Crystal & Symmetry & Case & measured & Method & Remark & WF [eV] \\
\hline
Co2NiCu & P3m1 & (11-20) surface, 7.4 Å film & - & DFT (PBEsol) & - & 4.48 \\
Ru4Ir4Co & - & (100) film, about 8 Å thick (on the ordered crystal's own axes), with Pt for the outermost Ir & - & MS-B86bl & doubtful & 4.56 \\
Hf₂VZn & No. 123 & (110) slab, thickness t = 16.2 Å & - & DFT (PBEsol) & doubtful & 4.29 \\
Cr3N2 & - & (0001) film, about 7 Å thick, with C for the outermost N & - & TM & - & 5.95 \\
FeB4 & P63/mmc & (10-10) surface, 7.4 Å film & - & HSE06 hybrid DFT & doubtful & 4.96 \\
Pt3Cu7 & C2/m & (010) surface, 7.5 Å film & - & r2SCAN meta-GGA & - & 4.96 \\
Ag4Cu & Cmcm & (100) surface, 4.0 Å film & - & HSEsol & - & 4.47 \\
MnAu₂Zn & No. 225 & (110) slab, thickness t = 8.9 Å & - & HSE06 hybrid DFT & - & 4.54 \\
HfZr₂NbN₄ & No. 123 & (110) slab, thickness t = 9.0 Å & - & r²SCAN+D3(BJ)-ATM & - & 2.26 \\
Sr₄S₃ & No. 166 & (10-11) slab, thickness t = 3.6 Å & - & r²SCAN+SOC & - & 2.67 \\
ZrCd₃ & No. 221 & (111) slab, thickness t = 12.5 Å & - & DFT (PBEsol) & - & 3.75 \\
Ti₅AlSb₂ & No. 140 & (101) slab, thickness t = 11.5 Å & - & r2SCAN meta-GGA & - & 3.86 \\
V₂MoMn & No. 216 & (110) slab, thickness t = 8.3 Å & - & r2SCAN meta-GGA & - & 4.73 \\
Ba3Sr2Pt & - & (100) film, about 9 Å thick (on the ordered crystal's own axes), with Ca for the outermost Ba & - & HSE06 hybrid DFT & - & 2.81 \\
hafnium mononitride (HfN) & No. 194 & (10-10) slab, thickness t = 13.5 Å & HfN (Fm-3m): work function 3.7 eV & r²SCAN+D3(BJ) & - & 3.94 \\
AlSn₄ & No. 68 & (001) slab, thickness t = 6.6 Å & - & r2SCAN meta-GGA & - & 4.20 \\
NbRhCoGa & F-43m & (110) surface, 6.4 Å film & - & r2SCAN meta-GGA & doubtful & 4.41 \\
Ca₄Sn₂N & No. 141 & (001) slab, thickness t = 7.2 Å & - & HSE06 hybrid DFT & - & 3.34 \\
Sr4YTe5 & I4/m & (110) surface, 21.7 Å film & - & DFT (PBEsol) & - & 2.30 \\
Li₃OsO₄ & No. 12 & (010) slab, thickness t = 7.2 Å & - & r2SCAN meta-GGA & not the ground state & 4.93 \\
HfTaS₂Se₂ & No. 8 & two-dimensional (2D) nanosheet, 1 layer thick & - & rVV10 & doubtful & 5.36 \\
Sc₂Rh₆B & No. 225 & (111) slab, thickness t = 13.7 Å & - & r2SCAN meta-GGA & - & 4.59 \\
YMnFeSi₂ & No. 119 & (100) slab, thickness t = 3.8 Å & - & r2SCAN meta-GGA & doubtful & 3.78 \\
Au2In2SnBi & R3m & (11-20) surface, 6.9 Å film & - & DFT (PBEsol) & - & 4.28 \\
Pt5Pd & P4/mmm & (110) surface, 3.9 Å film & - & r2SCAN meta-GGA & - & 5.65 \\
TaMn₂Ge & No. 225 & (110) slab, thickness t = 6.2 Å & - & WC & - & 4.26 \\
Ru₅Rh & No. 12 & (100) slab, thickness t = 9.4 Å & - & HSE06 hybrid DFT & - & 4.57 \\
Au₈Cu & No. 139 & (001) slab, thickness t = 7.9 Å & - & r2SCAN meta-GGA & - & 4.96 \\
ScZr4N5 & I4/m & (110) surface, 20.3 Å film & - & DFT-LDA & - & 2.70 \\
Pd₃Au₃Cu₂ & No. 71 & (100) slab, thickness t = 3.9 Å & - & r2SCAN meta-GGA & - & 5.00 \\
BaPdP & No. 187 & (11-20) slab, thickness t = 4.2 Å & - & optB88-vdW & - & 2.80 \\
Nb₂Se & - & two-dimensional (2D) nanosheet & - & vdW-DF2 & - & 4.39 \\